With PBE, we obtain for 51R-SiC (space group R3m) ((0001) biaxial strain, ε = +1.5%) a strain normal to the (0001) plane of -0.276 %. With LDA, we obtain for hexagonal MnTe (space group P63/mmc) ((0001) biaxial strain, ε = +1.2%) a strain normal to the (0001) plane of -0.686 %. With PBE, we obtain for xifengite (Fe5Si3) ((0001) biaxial strain, ε = +1%) a strain normal to the (0001) plane of -0.456 %. Calculations on rhombohedral Al2GaInSe6 (space group R3) ((0001) biaxial strain, ε = +2.4%) with PBE yield a strain normal to the (0001) plane of -1.632 %. Calculations on rhombohedral Ni2FeTeO6 (space group R3) ((0001) biaxial strain, ε = +2%) with PBE (remark: not the ground state) yield a strain normal to the (0001) plane of -1.930 %. Calculations on trigonal GaIn3Te4 (space group P3m1) ((0001) biaxial strain, ε = -1%) with PBE+D3(BJ) yield a strain normal to the (0001) plane of 0.583 %. Calculations on HfZrSe4 (space group R-3m) (-1% biaxial strain in the (0001) plane) with PBEsol yield a strain normal to the (0001) plane of 0.816 %. With r2SCAN, we obtain for hexagonal AuScSi (space group P-6m2) ((0001) biaxial strain, ε = -1%) a strain normal to the (0001) plane of 0.784 %.